1. Ta-Nb compound Ta3Nb2 (I4/mmm), (110) surface plane: r2SCAN work function Φ 4.7 eV
2. Mg-Ni-Rh compound Mg3NiRh2 (Cmmm), (131) surface plane, without spin polarization: PBEsol work function Φ 4.2 eV
3. Mn-Pd compound Mn2Pd3 (I4/mmm), (001) surface plane: r2SCAN work function Φ 4.6 eV
4. V-Ni compound VNi (P4/mmm), (110) surface plane, without spin polarization: r2SCAN work function Φ 4.4 eV
5. iron cobalt germanide Fe3Co4Ge (R-3m), (01-15) surface plane: r2SCAN work function Φ 4.2 eV
6. Y-Mg-Pd compound YMg4Pd (Pmma), (001) surface plane: r2SCAN work function Φ 3.2 eV
7. Zr2TaC2 (C2/c), (010) surface: r2SCAN work function Φ 2.6 eV
8. GeTe (130) surface (Cmcm): r2SCAN+D4 work function Φ 4.2 eV [experimental value: GeTe (R3m): work function = 4.8 eV (2e+20 carriers per cm³, p-type, from Al-Al2O3-GeTe junction, tunnelling)]
9. RhPt3Sb8 (P2/m), (10-2) surface: r2SCAN+rVV10 work function Φ 4.6 eV
10. La-Mg-Tl compound La3Mg7Tl4 (C2/m), (112) surface plane: r2SCAN work function Φ 3.6 eV
11. yttrium iridium germanide Y5Ir4Ge10 (P4/mbm), (100) surface plane: r2SCAN work function Φ 4.1 eV
12. Ho-Pd-Be compound Ho2Pd6Be (Fm-3m), (311) surface plane: r2SCAN work function Φ 4.0 eV
13. indium selenide In3Se2 (R-3m), (01-18) surface plane: r2SCAN+rVV10 work function Φ 4.2 eV
14. nickel ruthenium silicide Ni3RuSi2 (P2_1/m), (112) surface plane, without spin polarization: r2SCAN work function Φ 4.9 eV
15. actinium hafnium nitride AcHf2N3 (P-3m1), (01-13) surface plane: r2SCAN work function Φ 2.3 eV
16. La-Mg-Ag compound LaMg4Ag2 (P4_2/mnm), (001) surface plane: r2SCAN work function Φ 3.7 eV
17. vanadium carbide V5C2 (P-1), (13-2) surface plane: r2SCAN work function Φ 4.0 eV
18. Li-Mg-Zn compound LiMg3Zn (Cmcm), (131) surface plane: r2SCAN work function Φ 3.7 eV
19. Na-Ag-In compound NaAg2In5 (Immm), (001) surface plane: r2SCAN work function Φ 3.7 eV
20. Sc4IrIn3 (P4/mmm), (110) surface: r2SCAN+rVV10 work function Φ 3.9 eV
21. Ta6Nb3Te2S3 (001) surface (P2_1/m): r2SCAN+rVV10 work function Φ 3.7 eV
22. Sc-Fe-Al compound Sc2Fe3Al (R-3m), (11-23) surface plane: r2SCAN work function Φ 3.7 eV
23. V-phase Sc2AlSi2 (201) surface: r2SCAN+rVV10 work function Φ 4.1 eV
24. MnCo5Ga4 (P4/mmm), (105) surface: r2SCAN work function Φ 4.5 eV
25. Y3AuO (Pnma), (001) surface: r2SCAN+rVV10 work function Φ 2.8 eV
26. Pa-Sc-Fe compound PaSc2Fe (Pnma), (021) surface plane: r2SCAN work function Φ 3.5 eV
27. magnesium nickel silicide Mg3NiSi3 (C2/m), (113) surface plane, without spin polarization: r2SCAN work function Φ 4.1 eV
28. hafnium zirconium nitride HfZr4N (C2/c), (110) surface plane: r2SCAN work function Φ 3.4 eV
29. iron silicide FeSi3 (P2_1/m), (100) surface plane, without spin polarization: r2SCAN work function Φ 4.8 eV
30. sodium scandium sulfide NaSc2S3 (P-3m1), (10-12) surface plane: r2SCAN work function Φ 3.1 eV
31. Heusler Co2NbAl (211) surface: r2SCAN work function Φ 3.9 eV
32. CuAl2-type Ta2Ni (101) surface, without spin polarization: r2SCAN work function Φ 4.3 eV